We ran r2SCAN meta-GGA on SrGeN2 (space group I-42d) and found that its net moment is 0.00 μB per atom. We ran r2SCAN meta-GGA on copper selenophosphate (space group I-42m) and found that its net moment is 0.00 μB per atom. When CsAgHfTeSe2 (space group Cmcm) is calculated with r2SCAN+rVV10, the volume is 29.9 Å³ per atom. When Hf9PdZn3Pb (space group P4mm) is calculated with r2SCAN+rVV10, the density is 12.67 g/cm³, the energy above competing phases is 30 meV/atom, the cohesive energy is 5.45 eV/atom and the states at Fermi level is 0.59 per eV per atom.